[PBE+U] LuMn3Fe4O12 (space group Immm): ΔH_f = -2.1 eV/atom
[PBEsol] Ga4P3Sb (space group R3m): density ρ = 4.643 g cm⁻³, average nearest-neighbor distance = 2.383 Å, a-axis lattice constant = 3.962 Å, c lattice constant = 38.97 Å, average Ga-site bond length (4 nearest neighbors) = 2.432 Å
[vdW-DF-cx] Cu₂LiLu (space group Fm3̄m, cubic): ΔH_f = 0.0 eV/atom
[rev-vdW-DF2] SSb₄Se (space group P3̄m1, trigonal) (remark: doubtful): N(E) within ~0.4 eV of E_F = 0.457 states/eV per atom